Calculated properties

adsorbed Nb cluster of size n = 5 on Mo(110) (lowest flat-lying form) was studied in r2SCAN+rVV10, where its shortest Nb-Nb bond length in the cluster equals 2.73 Å, its distance to the nearest surface Mo atom equals 2.52 Å, its Bader charge transfer from the cluster to the support (positive when the cluster loses electrons) equals 0.95 e, its cluster net spin magnetic moment from Hirshfeld analysis equals 0.0 μB and its E_adh, frozen free-cluster reference (positive = bound) equals 21.25 eV.